DFT results

crystal  space group  system  method  remark  result
monoclinic HfO2, space group P21/c, doped with aluminum (6.25% of cation sites) and containing 1.56% compensating oxygen vacancies  -  coherent with the (111) plane of the polar phase at 0% biaxial strain, in its own most stable orientation, one SQS supercell (Hf30Al2O63)  r²SCAN  not checked against measurements; the monoclinic phase is strongly distorted  mean static permittivity (at fixed strain) 25.3; static permittivity normal to the film (at fixed strain, with its long axis at about 55° to the film's normal, its twofold axis at about 55° to the film's normal and the normal within its acute angle) 21.1; mean optical permittivity 4.44; lowest principal static permittivity (at fixed strain) 15.8; middle principal static permittivity (at fixed strain) 23.7; highest principal static permittivity (at fixed strain) 36.5
wurtzite GaN:Zr with 18.8% cation-site substitution and 6.25% of cation sites vacant for charge compensation  -  relaxed lattice parameters and positions (zero stress), one Ga36Zr9N48 SQS, no configurational averaging  LDA  not checked against measurements  electromechanical coupling kt² 1.5 %
V_O near the Al2O3/Al0.25Ga0.75N(0001) interface  -  depth 0.8 Å in the amorphous Al2O3 from interface 1 (Ga-polar (0001) Al0.25Ga0.75N/a-Al2O3), site with 2 Al and 1 Ga neighbours  TASK  one site in one model; shallow levels aren't counted; a nearby site is lower; a lower state of another sort isn't counted; a lower structure may be missing  stable charge with the Fermi level at the VBM of Al0.25Ga0.75N 2 e; stable charge with the Fermi level at the CBM of Al0.25Ga0.75N 0.00 e
N_O defect in amorphous Ga2O3  -  O site, originally CN = 3 with r(O–Ga) = 1.82, 1.91, 1.95 Å, E_C − E_F = 0, w.r.t. ½N2 and ½O2  r²SCAN  a learned potential made the glass; not checked against measurements, and a related check on crystals missed; a single hole may be bound too weakly; one site in one model  formation energy (charge 0) 4.75 eV
methylated silica glass (SiCOH) with three Si atoms per methyl group (simulation cell Si30C10O55H30)  -  reaction Si-CH3 + H2 → Si-H + CH4 of one molecule with one Si-CH3 bond, one representative site, d(Si–C) = 1.83 Å, attacked Si bound to 3 O + 1 C, leaving C to 3 H + 1 Si, ∠Si–C–X = 109°, 111°, 113°  r2SCAN on r2SCAN+rVV10 geometries  the same calculation in r2SCAN+rVV10 missed its lab check on reaction energies; the glass is a bond-switching model  reaction energy (from the free gas and the empty glass, with the by-product removed to the gas, negative if favourable) -0.15 eV
a-In–Ga–Zn–O with cation ratio In:Ga:Zn = 5:1:3  -  O atom (bonded to 4 In; to 3 In without the defect; 3.86 Å from the defect) at an O vacancy holding two H (charge +2; as one H on metal and a hydroxyl; the missing O was bonded to 2 In and 1 Zn; nearest metals In at 2.0 Å, In at 2.1 Å, Zn at 2.3 Å, In at 3.2 Å and Zn at 3.3 Å)  HSE06 on r2SCAN geometries  such values missed their lab check; a learned potential made the glass  quadrupole coupling C_Q of ¹⁷O 2.19 MHz
amorphous indium-gallium oxide (1:1 In:Ga)  -  O atom (bonded to 3 In; 1.77 Å from the defect) at interstitial H (charge +1; as a hydroxyl; nearest metals Ga at 2.4 Å, In at 2.6 Å, In at 2.6 Å, In at 2.9 Å and In at 3.2 Å)  r²SCAN  not checked against measurements; a learned potential made the glass; without the cell's charged background, about 0.2 eV higher per unit of positive charge; with the core hole its sign may differ  initial-state O 1s binding-energy shift (relative to its element's mean in the defect-free film) -0.23 eV; initial-state O 1s binding-energy shift (relative to the same atom without the defect) 0.40 eV
palladium  No. 225  O at a vacancy trap site, equilibrium vacancies, 1 bar H2O + 1 bar H2, compound formation excluded  r2SCAN+rVV10 on rescaled r2SCAN geometries  not checked against measurements; run without spin, though r2SCAN would give the crystal moments  log10 of the solubility in O atoms per host atom (100 °C) -45.5; log10 of the solubility in O atoms per host atom (400 °C) -25.7; log10 of the solubility in O atoms per host atom (800 °C) -16.4
isolated system of one neutral argon atom and one neutral silver atom  -  lowest-energy state found, classical scattering from the repulsive branch, as a function of c.m. collision energy  scalar-relativistic CCSD(T)  not checked against measurements  momentum-transfer cross section (at 100 eV) 4.04 Å²; momentum-transfer cross section (at 300 eV) 2.45 Å²; momentum-transfer cross section (at 1000 eV) 1.32 Å²; momentum-transfer cross section (at 3000 eV) 0.648 Å²
GaN(10-10), with one NH2 on each top Ga and one H on each top N  -  reaction N-H* + MoO2Cl2 → N-MoO2Cl* + HCl (first ligand exchange), 0.99 nm² cell  rev-vdW-DF2//r2SCAN+rVV10  r2SCAN+rVV10 missed its lab check on barriers; a higher saddle may lie on the way  activation barrier (from the adsorbed state) 0.59 eV; transition-state energy (relative to the separated reactants) -0.85 eV; reverse barrier (from the adsorbed products) 0.66 eV; overall barrier (largest rise from any state to a later one, desorption included) 1.48 eV
second transition state in the aqueous cleavage of the Si-H bond of Si(GeH3)2F-H (a cluster model of SiGe) by HF  -  3 further explicit waters, etchant at 1 mol/L, associative path; at this point: Si-H breaks and H transfer  ωB97M-V/SMD//B3LYP-D4  -  Si-H Wiberg bond order (bond to the leaving group) 0.37; intrinsic atomic orbital charge on the central Si 1.09 e; intrinsic atomic orbital charge on the leaving H -0.28 e
titanium disilicide  No. 70  Mg dopant on a Ti site, cell axes in order of increasing length a, b, c  r2SCAN + defect scattering theory  not checked against measurements  residual resistivity in the dilute limit (averaged over directions) 29.8 μΩ cm per at.%; residual resistivity in the dilute limit (along a) 31.6 μΩ cm per at.%; residual resistivity in the dilute limit (along b) 27.5 μΩ cm per at.%; residual resistivity in the dilute limit (along c) 30.3 μΩ cm per at.%
Cl on O's site in amorphous In-Zn oxide (In:Zn = 1:2)  -  mean over sites  HSE06 (relaxed in HSE06)  a learned potential made the glass; not checked against measurements; some of its traps are shallow in r2SCAN, and may ionise in a larger cell  transition level below conduction band (+1/-1) -0.86 eV
formation of [In(C7H5O2)(H2O)5]²⁺ from [In(H2O)6]³⁺ and C7H5O2⁻ in aqueous solution with release of H2O  -  ligand, in any protonation state: benzoate  PBE0-D3(BJ)/SMD//B3LYP-D4 with no outer waters  the same calculation in ωB97M-V/SMD missed its lab check; the method's mean absolute error on like measurements is 8.8 log units  log10 of the binding constant at 25 °C 12.8
C dangling bond (backed by three C, a C on a Si site of the top layer) with P in place of the C near the interface of SiO2 on the polar faces of 4H-SiC (model 4)  -  4H-SiC(0001) Si-face/SiO2, interface no. 1, 1.1 Å on the semiconductor side  HSE06  one site in one model  net spin moment (charge state 0) 0.00 μB; length of the P atom's shortest bond, to C (charge state 0) 1.889 Å; intrinsic atomic orbital (IAO) charge of the P atom (charge state 0) 0.57 e
gaseous GaH2(py)  -  name: dihydrido(pyridine)gallium  ωB97M-V//ωB97X-D3(BJ)  not checked against measurements; a ground state's spin is unsure; spin-contaminated  adiabatic electron affinity 0.64 eV
isolated slab with 7 metal-atom layers built from bulk antipolar Pbca HfO2 in the (210) orientation  -  10.0 x 5.2 x 5.0 Å reference cell for hkl, uncovered surfaces  r2SCAN+rVV10  not checked against measurements  mean bond length of O bound to 2 cations (at the face with the lower vacuum level) 1.99 Å; mean Bader charge of O bound to 2 cations (at the face with the lower vacuum level) -1.25 e; mean bond length of O bound to 3 cations (at the face with the lower vacuum level) 2.10 Å; mean Bader charge of O bound to 3 cations (at the face with the lower vacuum level) -1.31 e
interstitial O in a stack of amorphous Al2O3 between W(110) electrodes with 6.2 more O per nm²  -  3.3 Å inside the electrode from interface 1, 8.8×10¹³ per cm²  PBEsol  one site in one model  Bader charge of the O atom -1.28 e
GeH2GeH + H channel of gas-phase Ge2H4 dissociation  -  parent molecule: digermene  PBE0-D3(BJ)//ωB97X-D3(BJ)  not checked against measurements  bond dissociation energy at 0 K 2.71 eV
IrAl  No. 221  freestanding (110) thin film (t = 0.85 nm), [001] transport, 4 ML slab, 300 K  PBEsol + non-self-consistent spin-orbit coupling on rescaled r2SCAN geometries  not checked against measurements  ballistic conductance per width 9.03 G₀/nm; ballistic conductance per cross-sectional area 0.827 ×10¹⁵ S/m²; ratio to the bulk's ballistic conductance per area 2.54; ratio to the bulk's conductivity (at the same constant relaxation time) 2.16
the gas-phase reaction TeH(iPr) → TeH2 + propene  -  -  r2SCAN-D4//PBE0-D3(BJ)  not checked against measurements  reaction enthalpy at 298 K 88.3 kJ/mol
CH3C* on Si-terminated IrSi(011) (axis setting b < a < c)  -  slab area 1.57 × 10⁻¹⁴ cm² per cell  optB88-vdW//rev-vdW-DF2  not checked against measurements  mean formation energy per adsorbate (0.6 per nm², against CH4(g) and H2(g)) 2.12 eV; mean formation energy per adsorbate (2.5 per nm², against CH4(g) and H2(g)) 2.18 eV
the third transition state in the aqueous cleavage of the Si-O bond of SiF3-OSi(NH2)3 (a cluster model of silicon oxynitride) by OH⁻  -  3 further explicit waters, etchant at 1 mol/L, associative path; at this point: Si-O forms  ωB97M-V/SMD//B3LYP-D4  -  Si-O Wiberg bond order (bond to the leaving group) 0.62; intrinsic atomic orbital charge on the central Si 1.98 e; intrinsic atomic orbital charge on the leaving O -1.03 e; Si-O Wiberg bond order (forming bond) 0.07
decomposition of surface-bound CH3C(O)CHO to surface-bound CH3C(O)CO and hydrogen adatom on Cu(111)  -  -  optB88-vdW//rev-vdW-DF2  not checked against measurements  reaction energy (each species adsorbed separately) 0.59 eV
ZnInGaO4  R3m  La on Zn's site, ordered model, charge +1, no free-carrier scattering, 1e20 defects/cm³  r2SCAN + T-matrix and Boltzmann transport  this method missed its lab check on dopants that give free carriers; the defect's scattering is probably a little low; the real, disordered material conducts heat much less well  mean phonon-defect scattering rate from the force-constant change alone (0.5 THz) 0.28 ns⁻¹; mean phonon-defect scattering rate from the force-constant change alone (1 THz) 5.1 ns⁻¹; mean phonon-defect scattering rate from the force-constant change alone (1.5 THz) 71 ns⁻¹; mean phonon-defect scattering rate from the force-constant change alone (2 THz) 190 ns⁻¹; mean phonon-defect scattering rate from the force-constant change alone (3 THz) 82 ns⁻¹; mean phonon-defect scattering rate from the force-constant change alone (4 THz) 41 ns⁻¹
ligand-exchange pathway from SnCl2 + Si2H6 to SnHCl + SiH3SiH2Cl in the gas phase  -  -  PBE0-D3(BJ)//ωB97X-D3(BJ)  not checked against measurements; the saddle lies below the separated products  activation enthalpy at 298 K (from separated reactants, singlet path) 60.0 kJ/mol
Si(001)-(2×1):H with one P atom immediately below the reaction site, which is itself not part of the H coverage  -  reaction Ge2H6(g) → GeH3* + GeH3* (dissociative adsorption) at the two atoms of one dimer (bare Si and bare Si), slab model with a 2.36 nm² lateral cell  HSE06-D3(BJ)//r2SCAN+rVV10  r2SCAN+rVV10 missed its lab check on barriers; a lower path may exist  activation barrier (from the adsorbed state) 0.71 eV; transition-state energy (relative to the separated reactants) 0.06 eV; overall barrier (largest rise from any state to a later one) 0.71 eV
bare RuAl(110)  -  surface Ru atom (bonded to 6 Al and 4 Ru, and to 2 C of the adsorbate; 0.2 Å above the adsorbate-free surface's top heavy atom; one of 2 alike) beside intact adsorbed (benzene)(1,3-cyclohexadiene)ruthenium, coverage 1.00 per nm²  r2SCAN+rVV10  partly dissociated, with a bond stretched by over 18%; at best metastable, as a reacted form is lower  shortest bond length Ru-Al 2.57 Å; longest bond length Ru-Al 2.74 Å; shortest bond length Ru-Ru 2.97 Å; longest bond length Ru-Ru 3.18 Å; shortest bond length Ru-C (to the adsorbate) 2.22 Å; longest bond length Ru-C (to the adsorbate) 2.28 Å
CH3-terminated amorphous SiO2 (4.1 Si-CH3 nm⁻²)  -  O atom (in a molecule with no bond to the surface; bonded to S; one of 2 alike) of intact adsorbed MeSO3H, θ = 0.69 nm⁻²  HSE06 ΔSCF on r2SCAN+rVV10 geometries  not checked against measurements; one small patch, and a learned potential made the glass  core-level O 1s binding-energy shift (relative to O bonded to S in gaseous MeSO3H) -1.72 eV
lithium niobate  No. 161  LiNbO3 prototype, isotropic in-plane tensile strain in (0001), out-of-plane dimension relaxed  r²SCAN  -  lowest phonon frequency (over a small supercell's wavevectors without the translations, negative if imaginary, at 4% biaxial strain) 3.72 THz
Si(111) capped by a monolayer of H, one on each topmost Si  -  etch step (*Si)SiF3 → *SiF + SiF2(g) (SiF2 leaving), periodic surface cell, 1.15 nm² in area  r2SCAN+rVV10  this method missed its lab check on desorption  reaction energy (to the separated products) 2.39 eV; desorption energy of the gaseous product 0.27 eV
the reaction Al(CH3CH(CH2)CH3)(N(CH3)2)* → Al(CH3CH(CH2)CH3)* + N(CH3)2* on Al-terminated Al3Ti(110)  -  -  r2SCAN+rVV10//rev-vdW-DF2  the same calculation in rev-vdW-DF2 missed its lab check  activation barrier from the adsorbed reactant 0.90 eV